## Si(110) with adsorbed H covering the rest of the surface, band of the bend of SiH bonded to Ge and two Si (4 modes per cell) at the reacting site after the step Si2H6(g) → Si2H5* + H* (at two bonded surface atoms (bare Si and bare Ge)), cell area 1.3 nm²
PBEsol results
remark: the product may have lower forms
harmonic vibrational frequency (intensity-weighted average): 590 1/cm